1. La₂MnCuSi₄ in Amm2: LDA (remark: doubtful: it includes the strain energy of another functional's geometry) E_f -0.55 eV/atom
2. Co₄AgNi in P6̄m2: r²SCAN E_f 0.17 eV/atom
3. CoAg in R3̄m, spins ferromagnetic: RPA@PBEsol (remark: doubtful: it includes the strain energy of another functional's geometry) E_f 0.34 eV/atom
4. Lu₅TiZn₆ in Immm: r2SCAN+D3(BJ)-ATM E_f -0.34 eV/atom
5. HgBiP in R3m: SevenNet-0 (machine-learned potential) (remark: doubtful: it relaxed to a cell whose proportions differ from the given one's by over 8%) E_f 0.17 eV/atom
6. BaIrSnO₆ in P312: TM E_f -1.58 eV/atom
7. LaAu4Pb3 in P4/mmm: r²SCAN E_f -0.28 eV/atom
8. In₆Te₂S in C2/m: PET-MAD-S 1.6 (machine-learned potential) E_f -0.30 eV/atom